Calculated properties

DFT-PBEsol predicts that HfWSe₅ in I4mm (under 1 GPa) has an electronic DOS in a window of about ±0.2 eV centered on the Fermi energy of 0.571 states/eV per atom.
PET-OMat-S+D3(BJ) (machine-learned potential) gives InBPSb in R3m an incompressibility of 72 GPa.
r²SCAN+rVV10 gives a 2D slab of Cr₂IBr₅ (+2% in-plane biaxial strain) (remark: doubtful) an electron affinity of 4.8 eV.
PBE0 gives Y₃Sc₂In₃N₈ in Cm a calculated smallest valence-to-conduction band gap at the same k-point of 2.949 eV.
DFT-r2SCAN predicts that BaSrZr₂O₆ in Fm3̄m has an average volume per atom of 15 Å^3/atom.
DFT-r2SCAN gives Mn₂PdSSe₂ in P3m1 (remark: doubtful: it includes the strain energy of another functional's geometry) a heat of formation of -0.6 eV/atom.
DFT-PBEsol gives willemite-II Si3N4 in I-43d an a-axis length of 6.457 Å, a crystallographic density D_x of 3.462 g cm⁻³, an average nearest-neighbour interatomic distance of 1.748 Å and a minimum nearest-neighbour distance for Si of 1.748 Å. Experiment gives Si3N4 (phase not stated) a density of 3183 kg/m³, or 3.183 g/cm³ (273 K).
SevenNet-0 (machine-learned potential) predicts that Zn₅Se₄Te in I4̄m2 (+2% (100) biaxial strain) has a strain energy per atom of 5.538 meV atom⁻¹ and an average of the two in-plane principal stresses (tension taken as positive) of 1.768 GPa.